DFT results

compound & space group & system & functional & remark & result \\
\hline
Si2N2O & Cmc21 & Zn on Si's site, charge 0, spin 1, about C1 symmetry, nucleus: Si with 1 O at 1.61 Å and 3 N at 1.71 to 1.73 Å, 1.73 Å from the atom with the most spin & PBEsol on HSE06 geometries & - & spin-up minus spin-down electron count in the atom's Voronoi cell -0.001 electrons \\
gaseous IrCp(CO)(N2)⁺ & - & doublet, cation of: carbonyl(cyclopentadienyl)(dinitrogen)iridium & ωB97X-D3(BJ) & - & E$_{ZPE}$ 2.786 eV \\
surface reaction IrI$_{2}$_ads → IrI_ads + I_ads on IrAl(110), Al/Ir termination & - & - & harmonic transition-state theory on rev-vdW-DF2 & this method missed its lab check on barriers & log10(k$_{1}$/s⁻¹), forward step, T = 200 °C 5.9; log10(k$_{1}$/s⁻¹), forward step, T = 300 °C 7.1; log10(k$_{1}$/s⁻¹), forward step, T = 400 °C 8.0; log10 of the reverse rate coefficient in s⁻¹ per surface site at 300 °C, for unit coverages of the reacting species 10.7 \\
amorphous InGaZnO$_{4}$ quenched at 270 K/ps & - & O atom (bonded to 2 In and 1 Ga; 2.80 Å from the defect) at an O vacancy holding one H (charge +1; as H on metal; the missing O was bonded to 2 In and 1 Ga; nearest metals Ga at 1.9 Å, In at 2.1 Å, In at 2.5 Å, Ga at 3.5 Å and In at 3.5 Å) & HSE06 on r²SCAN geometries & such values missed their lab check; a learned potential made the glass & ¹⁷O C_Q 3.04 MHz \\
diamond cubic Si & Fd-3m & ($\mathrm{Ga_{Si}}$–$\mathrm{Ga_{Si}}$) defect complex, charge -1, spin 1/2, about D3d symmetry, nucleus: Si with 4 Si at 2.34 to 2.36 Å, 3.88 Å from the atom with the most spin, mean of 12 alike & HSE06 & - & spin-up minus spin-down electron count in the atom's Voronoi cell 0.000 electrons \\
single Ru adatom on 4H-SiC(0001), with one H on each top Si atom & - & including reactive configurations with the surface & HSE06+D3(BJ)//r²SCAN+rVV10 & the same calculation in r2SCAN+rVV10 missed its lab check; it reacts with the surface, and a lower structure may well be missing & single-atom adsorption strength relative to the gas-phase atom (higher = more strongly bound) 2.93 eV \\
monoclinic (P21/c) Hf0.5Zr0.5O2 with Ga on 12.5% of the cation sites and compensating vacancies on 3.12% of the O sites & - & clamped to the polar phase's (001) plane at -2% biaxial strain, in its own lowest orientation, one quasi-random Hf14Zr14Ga4O62 cell & PBEsol & not checked against measurements & min(a$_{pc}$, b$_{pc}$, c$_{pc}$) 4.913 Å; length of the middle pseudocubic axis 5.139 Å; longest pseudocubic lattice constant 5.346 Å \\
solution-phase reaction H$_{2}$O + Ge(GeH$_{3}$)$_{4}$ → GeH$_{4}$ + Ge(OH)(GeH$_{3}$)$_{3}$ (solvent: water) & - & solutes in molecular (undissociated) form, 1 M in pure water, implicit solvation only & LC-ωPBE-D3(BJ)/SMD//B3LYP-D4 & checked against only a few measurements & ΔG$_{rxn}$ at 25 °C 29.0 kJ/mol \\
*AlH(CH₃)₂ + *RuF₅ → *AlH(CH₃)₂F + *RuF₄ on Al-terminated RuAl(100) & - & - & optB88-vdW//rev-vdW-DF2 & this method puts whole depositions too far uphill & reaction energy relative to isolated adsorbed species, without coadsorbate interactions -2.13 eV \\
O-precovered Ru(0001) (0.25 ML, hcp sites, 2×2) & - & Ru atom (bonded to 10 C) of intact adsorbed (benzene)(1,3-cyclohexadiene)ruthenium, adsorbed at a surface density of 0.99 × 10¹⁴ per cm² & PBEsol ΔSCF on r²SCAN+rVV10 geometries & not checked against measurements; less sure for a transition metal in a compound & core-level Ru 3d5/2 binding-energy shift (relative to Ru bonded to 10 C in gaseous Ru(C6H6)(chd), after adding the adsorbate-free surface's work function) -0.17 eV \\
the gas-phase abstraction Ir(MeCp)(chd) + OH → Ir(cyclo[C(CH2)CHCHCHCH])(chd) + H2O & - & chd: 1,3-cyclohexadiene & PBE0-D3(BJ)//ωB97X-D3(BJ) & the same calculation in ωB97M-V missed its lab check on activation energies & enthalpy of the doublet transition state relative to the separated reactants at 298 K -19.4 kJ/mol \\
pristine TiN(100) & - & full inhibitor layer of ethanol (bound by EtOH → C2H5O* + ½ H2), 1.78 nm² supercell, coverage of 6.7 molecules/nm² & rev-vdW-DF2//r²SCAN+rVV10 & r2SCAN+rVV10 missed its lab check on layers' densities and losses & mean reaction energy, ΔE$_{rxn}$, per molecule -1.30 eV; adsorption reaction energy of the weakest-bound molecule in the layer (negative = exothermic) -1.17 eV \\
beta-N$_{4}$Si$_{3}$ & P6$_{3}$/m & point defect $\mathrm{Nb_{Si}}$, N↑ − N↓ equivalent to 2 μB at q = -1 and 1 μB at q = -2 & HSE06 & such barriers missed their lab check, and real ones can be far lower & classical activation energy for electron capture at charge -1, from the CC diagram 0.02 eV; Marcus barrier for conduction-band electron capture by the -1 charge state 0.04 eV \\
amorphous In-Ga-Zn oxide (In:Ga:Zn = 1:1:2) & - & O atom (bonded to 3 In and 1 Zn; 3.48 Å from the defect) at interstitial H (charge -1; as H on metal; nearest metals Ga at 1.6 Å, Zn at 1.9 Å, Zn at 2.3 Å, In at 3.0 Å and Zn at 3.2 Å) & HSE06 on r²SCAN geometries & such values missed their lab check; a learned potential made the glass; usually not the lowest form at this charge; includes a lasting rearrangement of the glass & ¹⁷O C_Q -1.60 MHz \\
amorphous SiO2 with 4.1 OH per nm² & - & tetrakis(dimethylamido)hafnium adsorbed on a full inhibitor layer of acetic acid (bound by AcOH + OH* → C2H3O2* + H2O; 3.4 per nm²), less one molecule per cell,, 1.45 nm² cell, gas at 10 Pa & transition-state theory on ωB97M-V//r²SCAN+rVV10 & not checked against measurements; one patch of a glass that a learned potential made; the slab has a lower form; with estimated vibrations & log10 of the equilibrium fractional coverage of the molecular (non-dissociated) precursor state at 250 °C, ignoring its reactions -8.9 \\
a-Ga-Zn-O (cation ratio Ga:Zn = 5:1) & - & O atom (bonded to 3 Ga; 3.64 Å from the defect) at interstitial H (charge -1; as H on metal; nearest metals Ga at 1.7 Å, Ga at 2.0 Å, Ga at 2.5 Å, Zn at 2.9 Å and Ga at 3.1 Å) & LAK on r²SCAN geometries & such values missed their lab check; a learned potential made the glass; usually not the lowest form at this charge & ¹⁷O C_Q 4.22 MHz \\
reaction of the OH⁻ anion with Ge(OH)$_{3}$–SiH$_{3}$ (model compound for SiGe) that cleaves the Ge–Si linkage in water & - & microsolvated by 3 extra waters, 1 mol/L etchant, associative route & LC-ωPBE-D3(BJ)/SMD//B3LYP-D4 & this method missed its lab check & G$_{rel}$ of the reactant complex (RC) at 25 °C, with the infinitely separated reactants set to zero 14.2 kJ/mol; ΔG of TS1 for Ge-O bond formation at 25 °C with respect to the separate reactants 31.0 kJ/mol; G$_{rel}$ of the 1st intermediate (adduct, T = 25 °C, referenced to separated reactants) 18.9 kJ/mol; G(TS2) − G(separated reactants) for the Ge–Si bond-breaking step at 25 °C 94.6 kJ/mol; Gibbs energy of the 2nd intermediate with respect to the infinitely separated reactants at 25 °C (bond ruptured, new group attached to the centre) 90.1 kJ/mol; free energy of the H-transfer transition state TS3 relative to the isolated reactants at 25 °C 94.1 kJ/mol \\
H added to a threefold-coordinated C atom (bonded to three Si) near the 4H-SiC(0001)–Al$_{2}$O$_{3}$ interface & - & 4H-SiC(000-1) C-face/Al$_{2}$O$_{3}$, interface no. 2, 1.1 Å on the semiconductor side & HSE06 & one site in one model; a lower structure may be missing; this method missed its lab check & detachment energy of hydrogen as a free atom, with the charge state staying at 0 4.21 eV; energy gained on binding a free H atom with the Fermi level at the top of the 4H-SiC valence band 4.21 eV; binding energy with respect to free atomic hydrogen for a mid-gap Fermi level in 4H-SiC (positive means favourable) 3.91 eV; binding energy relative to an isolated H atom with the Fermi level at the conduction band minimum of 4H-SiC (positive = bound) 2.34 eV \\
antipolar orthorhombic (Pbca) HfO2 with Al on 6.25% of the cation sites and compensating vacancies on 1.56% of the O sites, with the dopants filling adjacent cation planes in turn, normal to the polar phase's c axis & - & Hf$_{30}$Al$_{2}$O$_{63}$ cell at its equilibrium lattice parameters & r2SCAN & not checked against measurements & energy relative to the polar o-phase (Pca2_1) -0.1 meV per formula unit \\
W(110) with one W atom 4.4 Å below the surface replaced by Si & - & - & rev-vdW-DF2 & this method missed its lab check on pure metals & Si-for-W substitution energy vs. solid silicon and tungsten 0.50 eV \\
the reaction CH3NC(CH3)NC* + O* → CH2NC(CH3)NC* + OH* on Rh(111) & - & - & rev-vdW-DF2 & not checked against measurements & reaction energy relative to isolated adsorbed species, without coadsorbate interactions 0.09 eV \\
reaction Si2H6* → 2 SiH3* on Si-terminated NiSi2(111) precovered with 3.3 acac per nm² & - & 1.54 nm² cell, acac: acetylacetonate & r²SCAN+rVV10//rev-vdW-DF2 & the same calculation in rev-vdW-DF2 missed its lab check on clean surfaces' barriers & E$_{a}$ from the adsorbed reactant 1.39 eV; activation barrier for the back reaction starting from separately adsorbed products 2.22 eV; TS energy vs. gas-phase reactant 1.10 eV \\
Au$_{4}$KSn$_{2}$ & I-4c2 & r²SCAN geometry & LAK + Boltzmann transport with a constant relaxation time & the same calculation in r2SCAN missed its lab check on Hall coefficients for a constant mean free path & ordinary Hall coefficient for B ∥ a and ω$_{cτ}$ ≪ 1 at 295 K (R$_{H}$ < 0 for electrons) -3.63 ×10⁻¹⁰ m³/C; ordinary Hall resistivity per unit field ρ$_{H}$/B at 295 K for weak B along c (negative for electron-like conduction) 11.3 ×10⁻¹⁰ m³/C; 295 K ordinary Hall coeff. (low field, avg. over directions, − for electrons, + for holes) 1.34 ×10⁻¹⁰ m³/C \\
Rh substituted at the Ta position in non-crystalline TaN & - & average over sites & RPBE on r²SCAN geometries & not checked against measurements; a learned potential made the glass; sites were chosen for an easy hop of the host's atom & activation barrier for a jump into an adjacent vacant Ta site 0.29 eV \\
alpha-Al$_{2}$O$_{3}$ & R-3c & point defect $\mathrm{Ru_{i}}$, overall spin moment 1 μB when the defect charge is +3, 0 μB when it is +2, metastable arrangement when it is +3 & HSE06 & such values missed their lab check & Franck–Condon energy E$_{FC}$ in final charge state +3, from the ground-state geometry of initial charge state +2 1.09 eV; dimensionless Huang–Rhys coupling constant S for the defect relaxing in charge state +3 from its charge +2 geometry 12; effective mode energy in charge state +3, one-dimensional +3/+2 configuration coordinate 79 meV; Franck–Condon energy E$_{FC}$ in final charge state +2, from the ground-state geometry of initial charge state +3 1.11 eV; dimensionless Huang–Rhys coupling constant S for the defect relaxing in charge state +2 from its charge +3 geometry 13; effective mode energy in charge state +2, one-dimensional +3/+2 configuration coordinate 80 meV \\
amorphous HfO$_{2}$ surface bearing 6.7 OH groups per nm² & - & reaction O-H* + HfCp2Me2 → O-Hf(C5H5)Me2* + CpH (HfCp2Me2 = bis(cyclopentadienyl)dimethylhafnium) at a full inhibitor layer of trimethoxy(propyl)silane (bound by Si(nPr)(OMe)3 + H* → SiC5H13O2* + CH4O; 2.5 per nm²), less one molecule per cell,, 1.19 nm² periodic slab, gas held at 10 Pa & transition-state theory on optB88-vdW//r²SCAN+rVV10 & not checked against measurements; from a constrained structure, not a true saddle; one patch of a glass that a learned potential made; with estimated vibrations & base-10 logarithm of the unimolecular rate constant from the adsorbed state in s⁻¹ at 250 °C -14.9 \\
gas-phase reaction Si(OH)4 → Si(OH)3 + OH & - & - & CCSD(T)//PBE0-D3(BJ) & not checked against measurements & bond-breaking enthalpy at 298 K 576.9 kJ/mol \\
non-crystalline In–Ga–Zn oxide with [In]:[Ga]:[Zn] = 3:1:1 & - & O atom (bonded to 3 In and 1 Zn at 2.11 to 2.24 Å), defect-free, melt-quenched sample 4 & LAK on r²SCAN geometries & such values missed their lab check; a learned potential made the glass & ¹⁷O C_Q -2.80 MHz \\
[VF$_{4}$(H$_{2}$O)$_{2}$]2− in water & - & distorted octahedral, quartet & B3LYP-D4/C-PCM with no outer waters & - & length of the O–H bond to the most positive H atom 0.970 Å; ZPE correction 142.7 kJ/mol; coordination number of V 6 \\
the reaction SiF2* → SiF* + F* on Si-terminated NbSi2(10-12) & - & - & harmonic transition-state theory on rev-vdW-DF2 & this method missed its lab check on barriers & log10(k$_{1}$/s⁻¹), forward step, T = 200 °C 7.5; log10(k$_{1}$/s⁻¹), forward step, T = 300 °C 8.3; log10(k$_{1}$/s⁻¹), forward step, T = 400 °C 8.9; log10 of the reverse rate coefficient in s⁻¹ per surface site at 300 °C, for unit coverages of the reacting species 6.6; log10 of the fraction of gas-phase collisions with the surface that lead to reaction at 300 °C 0.0 \\
the reaction CH2NH2* → CH2* + NH2* on Ni/Si-terminated NiSi(111) & - & - & r²SCAN+rVV10//rev-vdW-DF2 & not checked against measurements & reaction energy relative to isolated adsorbed species, without coadsorbate interactions -0.86 eV \\
a-In-Ga-O (cation ratio In:Ga = 1:1) & - & In atom (bonded to 6 O; 3.91 Å from the defect) at an O vacancy holding one H (charge +1; as H on metal; the missing O was bonded to 1 In and 3 Ga; nearest metals Ga at 1.8 Å, In at 2.0 Å, Ga at 2.5 Å, Ga at 2.7 Å and Ga at 3.0 Å) & r2SCAN & not checked against measurements; a learned potential made the glass; without the cell's charged background, about 0.2 eV higher per unit of positive charge; with the core hole its sign may differ & In 1s XPS binding energy shift (initial-state approximation) referenced to the mean of all In sites in the defect-free film 0.40 eV; defect-induced initial-state shift in the In 1s binding energy of the same atom 0.09 eV \\